DFT results

cubic ordered GeHf₀.₅Ti₀.₅O₃ (Fm3̄m) by PBE → mean electron effective mass 0.28 electron masses
monoclinic ordered Sc₀.₁₂₅Ga₀.₁₂₅Al₀.₇₅N (C2/m), under biaxial strain of +1.5% in the (100) plane by mBJ → mean electron effective mass 0.86 electron masses
orthorhombic ordered Sn₀.₅Ge₀.₂₅Si₀.₂₅O₂ (Pmmm), +1.6% strain applied along the [100] axis by PBE → mean electron effective mass 0.19 electron masses
hexagonal BSbO₄ (P6₄22) by revTPSS → mean electron effective mass 0.41 electron masses
tetragonal MgLu₂TiO₆ (P4/mmm) by r²SCAN (remark: doubtful) → mean electron effective mass 0.60 electron masses
polar orthorhombic zirconium(IV) oxide, -3% (001) biaxial strain, out-of-plane dimension fixed by WC → mean electron effective mass 1.05 electron masses
tetragonal iron trigallide (P4₂/mnm), +2.4% (001) biaxial strain, out-of-plane dimension fixed by r²SCAN → mean electron effective mass 1.15 electron masses
GeSi4 (R3m), +3% uniaxial strain along [0001] by GFN1-xTB (tight binding) → mean electron effective mass 0.36 electron masses